Simulation summary

DD-PBE0 on HSE06 geometries predicts that substitutional sulfur on the oxygen site ($\mathrm{S_{O}}$) in MgO in Fm$\bar{3}$m, cubic (charge +3, spin 1/2, about C1 symmetry, nucleus: Mg with 5 O at 1.91 to 2.17 Å and 1 S at 2.35 Å, 2.35 Å from the atom with the most spin) (remark: this charge is never the stable one; the isotropic part lacks core polarization) has a ²⁵Mg isotropic hyperfine coupling constant of 3.46 MHz and an anisotropic ²⁵Mg hyperfine coupling constant b (A∥ = a + 2b) of -0.50 MHz.